DFT results

We ran PW91 on Ta5P6 in P63/mcm and found that its computed electronic band gap is 0.00 eV.
When GeMnTb in Pnma is calculated with PBE, the E_form is -0.52 eV/atom.
We ran r2SCAN on ZnInGaTe4 in C2 and found that its E_form is -0.48 eV/atom.
When L12 NbZn3 is calculated with WC, the DOS within ~0.2 eV of E_F is 0.338 states/eV per atom, the average v_F is 5.556 10⁵ m/s, the polycrystalline shear modulus in the Voigt-Reuss-Hill approximation is 86.49 GPa, the modulus of elasticity (Hill average) is 216.5 GPa, the C11 is 222.9 GPa and the C12 is 106.2 GPa.
We ran PBE on AsNbPTa in Imm2 (-1% biaxial strain in the (001) plane) and found that its length of lattice vector a is 3.357 Å, its b is 3.381 Å, its unit-cell edge length c is 11.73 Å, its crystallographic density D_x is 9.475 g/cm3, its mean nearest-neighbour distance is 2.554 Å and its shortest As–neighbor distance in the first coordination shell is 2.603 Å.
We ran HSE06 on Mg3CdO4 in Pm-3m (-1% biaxial strain in the (111) plane) and found that its computed smallest direct gap is 4.578 eV.
We ran LDA on F3Ga4N3 in C2 (on the lattice of Al4N3F3) and found that its computed electronic band gap is 2.11 eV.
We ran r2SCAN+D3(BJ) on AlN in F-43m and found that its ΔE relative to the WZ phase is 24.86 meV/atom.
When Al4InN8Sc3 in R-3m is calculated with rev-vdW-DF2, the electron effective mass is 0.45 m_0.
We ran WC on HfS8TiZr2 in P-42m and found that its computed electronic band gap is 0.53 eV.
When half-Heusler InLiSn is calculated with PET-OMAD-S (machine-learned potential), the softest optical mode frequency at q = 0 (negative if unstable) is 148.1 cm^-1.
We ran r2SCAN on F5ORb2V in Cmcm and found that its net spin moment is 0.00 Bohr magnetons per atom.